| compound | space group | case | functional | remark | result |
|---|---|---|---|---|---|
| Li3PSSe3 | Cm, No. 8 | - | DFT-r2SCAN | doubtful | effective mass of electrons 1.10 m₀ |
| MgPb2SnSe4 | C2/m, No. 12 | (010) slab, 6.3 Å film | DFT-PBEsol | - | specific surface energy 0.56 J/m2 |
| SrFe2In3 | Cmcm, No. 63 | Ru_Fe, 1 in 8 | r2SCAN+rVV10 | not the ground state | D(E) averaged from about 0.4 eV below to about 0.4 eV above E_F 0.534 states/eV per atom; degree of spin polarisation around E_F -27.18 %; total spin magnetic moment of the cell 18.51 μ_B; max. atomic spin moment m_s 2.881 μ_B |
| Zr6ON3 | R3, No. 146 | - | DFT-HSE06 | - | computed E_gap 0.00 eV |
| InCrS3 | Cmc21, No. 36 | 2D form, 2 layers | MS1 | - | max. atomic spin moment m_s 2.966 μ_B |
| ScCo2 | Fd-3m, No. 227 | V_Sc^{0}, 24-atom cell, Sc-rich | AM05 | doubtful: it includes the strain energy of another functional's geometry | energy of formation 3.18 eV |
| Au2In | Cmc21, No. 36 | - | PET-OMAD-S (machine-learned potential) | without LO-TO splitting | highest Γ-point phonon frequency 152 1/cm |
| PtPd5 | P-6m2, No. 187 | Cd_Pd (site 2 of 3), 1 in 45 | DFT-r2SCAN | - | substitution energy E_sub -1.32 eV |
| ScCuIn | P-62m, No. 189 | (10-10) slab, 12.7 Å film | DFT-HSE06 | - | workfunction 3.76 eV |
| Ta6W5Mo | Immm, No. 71 | (010) slab, 13.6 Å film | DFT-PBEsol | - | D(E) averaged from about 0.2 eV below to about 0.2 eV above E_F 0.785 states/eV per atom |
| CaIn3Bi2 | C2/c | - | MS-B86bl | doubtful: it includes the strain energy of another functional's geometry | ΔE_f -0.24 eV per atom |
| IrNi5 | Amm2, No. 38 | (010) slab, 7.6 Å film | DFT (LDA) | - | D(E) averaged from about 0.2 eV below to about 0.2 eV above E_F 1.881 states/eV per atom; degree of spin polarisation around E_F -47.10 %; max. atomic spin moment m_s 0.791 μ_B |